Simulation summary

When FeZn$_{13}$ in C2/m ((001) plane strained biaxially by +2.4%, remaining dimensions unchanged) is calculated with r²SCAN, the calculated E$_{gap}$ is 0.00 eV.